Simulation summary

crystal; space group; case; method; remark; result
Zr5TaC2N4; P-6m2; -; r2SCAN meta-GGA; -; electronic density of states near the Fermi level (within about 0.4 eV) 0.238 states/eV per atom
Ba2CaS3; P-3m1; -; mBJ; -; calculated band gap E_g 3.2 eV
Ba2C2Te; C2/m, #12; -; rev-vdW-DF2; -; atomic volume 31 Å^3/atom
NbPd8Zr3; C2/m, #12; -; HSE06 hybrid DFT; -; calculated band gap E_g 0.0 eV
GeLuNO2; Imma, #74; -; r2SCAN meta-GGA; without LO-TO splitting; highest phonon wavenumber at q = 0 (without LO–TO splitting) 786 cm-1
Ag2BeSnTe4; I-42m, #121; +2.25% shear, axes [100] and [001]; r2SCAN meta-GGA; without LO-TO splitting; highest phonon wavenumber at q = 0 (without LO–TO splitting) 442 cm-1
Cl3Sn; C2/m, #12; at a pressure of 6 GPa; PET-OMAD-S+D3(BJ) (machine-learned potential); "doubtful: the cells may differ in a second way, such as a distortion that only some of them made, so their differences needn't come from the stated change; without LO-TO splitting"; highest phonon wavenumber at q = 0 (without LO–TO splitting) 380 cm-1
AsGa2In2P3; Pmm2, #25; -; r2SCAN meta-GGA; -; "frequency of the lowest Γ-point optical mode (negative values denote imaginary frequencies) 59.03 cm-1; κ_l,avg (300 K) 29.41 W/m·K; average lattice thermal conductivity of the isotopically pure crystal at 300 K 29.87 W/m·K"
Sc6SiGeC2; Fm-3m; -; DFT-LDA; without LO-TO splitting; highest phonon wavenumber at q = 0 (without LO–TO splitting) 592 cm-1
BaAu3Si; R3m; -; HSE12s; -; atomic volume 23 Å^3/atom
Ba3Ge2S8Sr; Pm, #6; at the lattice parameters of Ba3SrGe2Se8; B3LYP; -; calculated minimum direct band gap 3.790 eV
AsGa2Sb; P3m1, #156; -; DFT (PBEsol); without LO-TO splitting; highest phonon wavenumber at q = 0 (without LO–TO splitting) 250 cm-1